Calculated properties

formula; symmetry; system; method; remark; highest zone-center phonon frequency [cm⁻¹]; observed
NaLiTa2O6; R3, #146; -; MACE-MPA-0 (machine-learned potential); without LO-TO splitting; 917; -
matlockite-type CaFCl; -; -; vdW-DF2; without LO-TO splitting; 332; -
1T-HfSe2; P-3m1; +3.6% shear strain between [11-20] and [0001]; MACE-MPA-0+D3(BJ) (machine-learned potential); without LO-TO splitting; 213; -
MoS2; -; sheet, -0.8% biaxial strain in its plane; SevenNet-l3i5 (machine-learned potential); without LO-TO splitting; 472; -
GeO; P4/nmm; at 1 GPa; rev-vdW-DF2; without LO-TO splitting; 481; -
Ga2AlAs3; Imm2, #44; +0.8% isotropic strain within the (001) plane; PBE+D3(BJ); without LO-TO splitting; 358; -
NbWSi; P-62m, #189; -; PET-OMat-S (machine-learned potential); without LO-TO splitting; 463; -
SiGe3; P3m1, #156; -; LDA; without LO-TO splitting; 402; -
NbMo; Cmmm, #65; -1% isotropic strain within the (001) plane; MACE-MPA-0 (machine-learned potential); without LO-TO splitting; 227; -
Ti2O3; R-3c, #167; -; PW91; without LO-TO splitting; 534; highest zone-centre phonon 567 cm⁻¹ (298 K, Eg mode, Raman)
RhPtAl2; P4/mmm, #123; -; PET-MAD-S 1.6 (machine-learned potential); without LO-TO splitting; 395; -
InAl2BP4; R3m, #160; -; GFN1-xTB (tight binding); without LO-TO splitting; 657; -
SnSiO4; Cmmm, #65; +2.4% isotropic strain within the (010) plane; MACE-MPA-0 (machine-learned potential); without LO-TO splitting; 791; -
MoWS4; P-6m2, #187; +2% biaxial strain parallel to (0001), zero out-of-plane strain; optB88-vdW; without LO-TO splitting; 440; -
Cd2ZnTe3; Imm2, #44; uniaxial [001] strain of -0.75%; PBEsol; without LO-TO splitting; 177; -
GeSi5; I-4m2, #119; -0.75% isotropic strain within the (001) plane; GFN1-xTB (tight binding); without LO-TO splitting; 446; -
PbSnSSe; Pmm2; +3% shear strain between [010] and [100]; r2SCAN; without LO-TO splitting; 176; -
MgZnSe2; P3m1, #156; -; PBE; without LO-TO splitting; 309; -
ScAs; F-43m, #216; -; PBE; without LO-TO splitting; 240; -
LaIr3Si2; P6/mmm, #191; keeping the LaIr3Ge2 lattice; PBEsol; without LO-TO splitting; 375; -
Hf3ZrSe8; P-4m2, #115; -; PBE; without LO-TO splitting; 228; -
alpha′-Ag3In; Pm-3m; +3% uniaxial strain along [001], other dimensions held; MACE-MPA-0 (machine-learned potential); without LO-TO splitting; 122; -
γ-InSe; R3m; +2% uniaxial strain along [0001]; PET-OMat-S+D3(BJ) (machine-learned potential); without LO-TO splitting; 220; unstrained InSe (γ (3R), R3m): highest zone-centre phonon 225 cm⁻¹ (single crystal, A1 nonpolar mode, Raman scattering)
Cu2NF; P-4m2, #115; -; PBE; without LO-TO splitting; 642; -